Simulation summary

mercury ferrite in Fd-3m by r2SCAN+U => maximum on-site magnetic moment 4.01 μB, magnetization 0.00 T, energy gain of the FM state over the most stable alternative spin configuration -29 meV per magnetic atom